At the DFT-PBEsol level, randomly placed Ge atoms on Al sites in Al3Sc [Pm-3m] (5.8 per 100 lattice sites, or 8% of the Al sites) shows a minimum Ge–Ge nearest-neighbor distance of 2.91 angstrom, a d<sub>min</sub>(Ge–Sc) of 2.78 angstrom, a d<sub>min</sub>(Ge–Al) of 2.82 angstrom, a minimum Sc–Sc nearest-neighbor distance of 3.89 angstrom, a d<sub>min</sub>(Sc–Al) of 2.82 angstrom and a minimum Al–Al nearest-neighbor distance of 2.81 angstrom.